Crystal, Symmetry, Functional, Remark, Highest optical phonon frequency at Γ [cm⁻¹]
intermetallic La3Rh4Ga2, "C2/m, no. 12", DFT (PBEsol), without LO-TO splitting, 237
intermetallic Fe2Pd7, "Fmmm, no. 69", DFT (PBEsol), without LO-TO splitting, 232
intermetallic Ru4Ni3, "C2/m, no. 12", DFT (PBEsol), without LO-TO splitting, 261
Cs2LiFeCl6 (cesium lithium iron chloride), "Fm-3m, no. 225", PET-OMat-S (machine-learned potential), not the ground state; without LO-TO splitting, 280
FeAs4 (iron arsenide), "C2/m, no. 12", DFT (PBEsol), without LO-TO splitting, 313
Ti2Pd2AlSb, I-42d, MACE-MPA-0 (machine-learned potential), without LO-TO splitting, 263
K2HgTe2 (potassium mercury telluride), "C2/m, no. 12", DFT (PBEsol), without LO-TO splitting, 206
V2Fe3Si (vanadium iron silicide), "P63/mmc, no. 194", DFT (PBEsol), without LO-TO splitting, 530
HgZn4Te5 (mercury zinc telluride), "R3m, no. 160", Stillinger-Weber (force field), without LO-TO splitting, 275
intermetallic BaYAg2, "P4/mmm, no. 123", PET-OMAD-S (machine-learned potential), without LO-TO splitting, 132
Fe5Ir4, I4/mmm, MACE-MPA-0 (machine-learned potential), without LO-TO splitting, 216
BeZnTe2 (beryllium zinc telluride), "P3m1, no. 156", DFT (PBEsol), without LO-TO splitting, 461
intermetallic Au5CuBi4, "I4, no. 79", r2SCAN meta-GGA, without LO-TO splitting, 171
intermetallic Ti3MoGa2, "Cmmm, no. 65", PET-OMAD-S (machine-learned potential), without LO-TO splitting, 303
intermetallic Sc5MnCu4, "P4/mmm, no. 123", DFT (PBEsol), without LO-TO splitting, 241
CuIn2PSe2, "I-4m2, no. 119", SevenNet-0 (machine-learned potential), without LO-TO splitting, 285
Ge2HfTiO6, "R3m, no. 160", DFT (PBEsol), without LO-TO splitting, 810
InGeS3, C2/m, rVV10, without LO-TO splitting, 395
intermetallic EuGa, "C2/m, no. 12", PET-OMat-S (machine-learned potential), without LO-TO splitting, 156
Sr2Ag2PBi, P3m1, DFT (PBEsol), without LO-TO splitting, 174
YAuO2 (yttrium gold oxide), "R-3m, no. 166", MACE-MPA-0 (machine-learned potential), without LO-TO splitting, 620
InBP2, "R3m, no. 160", PET-MAD-S 1.6 (machine-learned potential), without LO-TO splitting, 753
intermetallic LaY4Al5, "P4/mmm, no. 123", PET-OMat-S (machine-learned potential), without LO-TO splitting, 227
intermetallic Zr2AgAl2, "P4/mbm, no. 127", SevenNet-l3i5 (machine-learned potential), doubtful: it relaxed to a cell whose proportions differ from the given one's by over 8%; without LO-TO splitting, 372